Simulation summary

Formula, Theory, Remark, Δ_rE for separately adsorbed species [eV]
the reaction cyclo[CH(CH2CH3)CH2CH2CH2CH2CH2]* → cyclo[C(CH2CH3)CH2CH2CH2CH2CH2]* + H* on Ru(0001), r²SCAN+rVV10//rev-vdW-DF2, not checked against measurements, -0.02